| Crystal | Symmetry | Case | Method | Remark | Formation energy [eV] |
|---|---|---|---|---|---|
| orthorhombic Ti₂VMo₅N₄ | Pmm2, No. 25 | neutral molybdenum vacancy defect (Va_Mo) (site 1 of 5), 24-atom cell, from the pure elements | LDA | doubtful: it includes the strain energy of another functional's geometry | 3.07 |
| cubic Ba₂ScFeO₆ | Fm-3m, No. 225 | neutral interstitial oxygen (Oᵢ), 40-atom cell, from the pure elements | r²SCAN | not the ground state | 1.98 |
| orthorhombic ordered HgS₀.₂₅Se₀.₇₅ | Pmm2, No. 25 | neutral selenium-on-sulfur antisite defect (Se_S), 32-atom cell, from the pure elements | LDA | doubtful: it includes the strain energy of another functional's geometry | 0.25 |
| rhombohedral ZnO | R3m, No. 160 | neutral zinc vacancy defect (v_Zn) (site 3 of 3), 24-atom cell, O-rich | r²SCAN | - | 2.76 |